DFT results

crystal; case; functional; remark; segregation energy from the same sort of site in bulk MoSi2 (negative if bound) (most stable site) [eV]
substitutional W on the Si site at the (112)[1-10] symmetric tilt grain boundary of C11b MoSi2; 1.22 solutes per nm² of boundary; DFT (r2SCAN); not checked against measurements; -2.52